Simulation summary

| Formula | Method | Full width at half maximum of Eu2+ emission (300 K) [meV] |
|---|---|---|
| calcio-olivine (Ca2SiO4) | a calculation of Eu²⁺'s light (r2SCAN+U ΔSCF and a learned potential's force constants) | 327 |